We ran PBE on a substitutional Zn impurity at the Ga site (Zn$_{\mathrm{Ga}}$) in In$_2$GaSbAs$_2$ in No. 156 (sublattice concentration 1/4) and found that its theoretical energy of the lowest unoccupied state relative to the highest occupied state is 0.000 eV.